compound  space group  case  functional  ΔE vs. the undeformed cell [meV atom⁻¹]  stress along the uniaxial loading direction (positive for tension) [GPa]
ZnMg₆O₇  R-3m  +1% axial strain in the [11-20] direction  rigid-ion Morse (force field)  0.748  2.515